Q: What does DFT-PBEsol give for MgCd2Sc6In3 (space group #12)?
A: The formation energy is -0.39 eV atom⁻¹.

Q: What does DFT (r2SCAN) give for strontium digermanide (SrGe2) (space group #166)?
A: The formation energy is -0.56 eV atom⁻¹.

Q: What does mBEEF give for Sr2Ca2MgIn3 (space group #160) (remark: doubtful: it includes the strain energy of another functional's geometry)?
A: The formation energy is -0.41 eV atom⁻¹.

Task: estimate the hybrid DFT (HSE06) result for CaYNi2As2 (space group P-3m1).
Answer: formation energy -1.09 eV atom⁻¹

Task: estimate the MACE-MPA-0 (machine-learned potential) result for Mn2CrGeN (space group #140) (remark: doubtful).
Answer: formation energy -0.32 eV atom⁻¹

Q: What does DFT (r2SCAN) give for CrRu2 (space group #62)?
A: The formation energy is 0.17 eV atom⁻¹.

Q: What does DFT (r2SCAN) give for Zn5CdBe2S4Te4 (space group #8)?
A: The formation energy is -0.70 eV atom⁻¹.

Q: What does hybrid DFT (HSE06) give for MnCoPd2Ni8 (space group P-1) (remark: doubtful: it includes the strain energy of another functional's geometry)?
A: The formation energy is -0.17 eV atom⁻¹.

Q: What does DFT-PBEsol give for SrPb4Se5 (space group Immm)?
A: The formation energy is -0.84 eV atom⁻¹.

Task: estimate the AM05 result for Cu3NiTe3Se (space group #160).
Answer: formation energy 0.10 eV atom⁻¹

Q: What does DFT (r2SCAN) give for TaNb3Co8 (space group #44) (remark: doubtful)?
A: The formation energy is -0.10 eV atom⁻¹.

Task: estimate the DFT (LDA) result for InAl4P2As3 (space group Cm) (remark: doubtful: it includes the strain energy of another functional's geometry).
Answer: formation energy -0.48 eV atom⁻¹

Q: What does rev-vdW-DF2 give for Sc2In4Te3S5 (space group #6)?
A: The formation energy is -0.87 eV atom⁻¹.

Task: estimate the DFT-PBEsol result for SrAu4CuGa2 (space group R-3m).
Answer: formation energy -0.34 eV atom⁻¹

Q: What does PET-OMat-S (machine-learned potential) give for V5Al2 (space group #12)?
A: The formation energy is -0.16 eV atom⁻¹.

Task: estimate the DFT (LDA) result for HfSn2PtSe8 (space group #8) (remark: doubtful: it includes the strain energy of another functional's geometry).
Answer: formation energy -0.57 eV atom⁻¹

Q: What does hybrid DFT (HSE06) give for HgZnTe2 (space group #122)?
A: The formation energy is -0.44 eV atom⁻¹.

Q: What does DFT-PBEsol give for Ba2Sr2HfSnS8 (space group #6)?
A: The formation energy is -1.65 eV atom⁻¹.

Q: What does GAM give for Pb5S2SeTe2 (space group C2/m) (remark: doubtful: it includes the strain energy of another functional's geometry)?
A: The formation energy is -0.32 eV atom⁻¹.

Task: estimate the DFT (r2SCAN) result for Hg4BiS2Cl5 (space group #4).
Answer: formation energy -0.71 eV atom⁻¹

Q: What does MACE-MPA-0 (machine-learned potential) give for Pd4Cd2Ag3 (space group #71)?
A: The formation energy is -0.19 eV atom⁻¹.

Q: What does DFT (r2SCAN) give for Zn2CdHgTe2Se2 (space group #5)?
A: The formation energy is -0.55 eV atom⁻¹.

Task: estimate the DFT-PBEsol result for Ba3Ag3AlCd2Ge6 (space group #22) (remark: doubtful: it relaxed to a cell whose proportions differ from the given one's by over 8%).
Answer: formation energy -0.40 eV atom⁻¹

Task: estimate the MACE-MPA-0 (machine-learned potential) result for DyCd2 (space group P6/mmm).
Answer: formation energy -0.33 eV atom⁻¹

Q: What does r²SCAN+SOC give for Y2Pd6B (space group #166) (remark: doubtful: it includes the strain energy of another functional's geometry)?
A: The formation energy is -0.86 eV atom⁻¹.

Task: estimate the DFT-PBEsol result for InGaAl2O6 (space group C2/c).
Answer: formation energy -2.34 eV atom⁻¹

Task: estimate the DFT (r2SCAN) result for In3Al3SeSTe4 (space group #8) (remark: doubtful: it includes the strain energy of another functional's geometry).
Answer: formation energy -0.54 eV atom⁻¹

Task: estimate the MACE-MPA-0 (machine-learned potential) result for ZrTi5Co4Si6 (space group #38).
Answer: formation energy -0.80 eV atom⁻¹

Q: What does r²SCAN+rVV10 give for Sn3Se4S2 (space group Cm) (remark: doubtful: it includes the strain energy of another functional's geometry)?
A: The formation energy is -0.49 eV atom⁻¹.

Q: What does hybrid DFT (HSE06) give for U2W (space group #139) (remark: doubtful: it includes the strain energy of another functional's geometry)?
A: The formation energy is 0.25 eV atom⁻¹.

Q: What does MS0 give for YNi2Zn4 (space group #139) (remark: doubtful: it includes the strain energy of another functional's geometry)?
A: The formation energy is -0.29 eV atom⁻¹.

Q: What does DFT-PBEsol give for Hf4IrAu (space group P4/mmm)?
A: The formation energy is -0.54 eV atom⁻¹.